When AgCaAlTe₃ (P1) is calculated with r2SCAN meta-GGA (remark: doubtful), the average electron effective mass is 0.23 m_0.

We ran DFT (PBEsol) on AgBGeO₄ (I-4) and found that its average electron effective mass is 0.39 m_0.

When RbAlSe2 (I4/mcm) is calculated with DFT-LDA, the average electron effective mass is 0.21 m_0.

We ran r2SCAN meta-GGA on CdSb₂ (Pna2₁) and found that its average electron effective mass is 0.13 m_0.